DFT results

LAK on r2SCAN geometries gives an O atom (bonded to 1 In, 1 Ga and 2 Zn; 3.37 Å from the defect) at an O vacancy (charge 0; the missing O was bonded to 1 In, 1 Ga and 1 Zn; nearest metals In at 1.4 Å, Ga at 1.6 Å, Zn at 2.3 Å, Zn at 2.8 Å and Zn at 3.0 Å) in non-crystalline InGaZnO<sub>4</sub> (remark: such values missed their lab check; a learned potential made the glass) a quadrupole coupling C_Q of ¹⁷O of -1.38 MHz.